Simulation summary

Calculations on Mn on Ga's site in wurtzite GaN in P63mc (charge +2, spin 1, about C3v symmetry, nucleus: Ga with 4 N at 1.94 to 1.96 Å, 5.53 Å from the atom with the most spin, mean of 6 alike) with PBEsol on HSE06 geometries (remark: the isotropic part lacks core polarization) yield a Fermi contact term for ⁶⁹Ga of 0.93 MHz and an anisotropic part (A∥ − a_iso)/2 of the ⁶⁹Ga hyperfine interaction of 0.21 MHz.
Calculations on the V(Zn)–V(Zn) complex in ZnGaInO4 in P2/m (Ga and Zn ordered in rows, charge -1, spin 1/2, about C1 symmetry, nucleus: Ga with 5 O at 1.88 to 2.06 Å, 2.89 Å from the atom with the most spin) with PBEsol on HSE06 geometries (remark: the isotropic part lacks core polarization) yield a Fermi contact term for ⁶⁹Ga of -53.6 MHz and an anisotropic part (A∥ − a_iso)/2 of the ⁶⁹Ga hyperfine interaction of 1.80 MHz.
With PBEsol on HSE06 geometries, we obtain for the N(O)–N(O) complex in β-Ga2O3 (charge +1, spin 1/2, on the O site with 3 Ga at a mean 1.87 Å and the O site with 3 Ga at a mean 1.87 Å, about C2h symmetry, nucleus: Ga with 4 O at 1.83 to 1.86 Å, 4.16 Å from the atom with the most spin, mean of 4 alike) (remark: this charge is never the stable one; the isotropic part lacks core polarization) a Fermi contact term for ⁶⁹Ga of -2.97 MHz and an anisotropic part (A∥ − a_iso)/2 of the ⁶⁹Ga hyperfine interaction of 0.21 MHz.
Calculations on N on As's site next to a vacancy of As in zinc-blende GaAs in F-43m (charge 0, spin 1/2, about C1 symmetry, nucleus: Ga with 4 As at 2.45 to 2.46 Å, 4.09 Å from the atom with the most spin) with PBEsol on HSE06 geometries (remark: this charge is never the stable one; the isotropic part lacks core polarization) yield a Fermi contact term for ⁶⁹Ga of 87.3 MHz and an anisotropic part (A∥ − a_iso)/2 of the ⁶⁹Ga hyperfine interaction of 4.43 MHz.